Calculated properties

WC gives a (110) slab of Mg-Zr-Zn compound Mg₄ZrZn₅ [P4/mmm, #123] (6.8 Å film) (remark: doubtful) a D(E) averaged from about 0.2 eV below to about 0.2 eV above E_F of 0.541 states/eV per atom.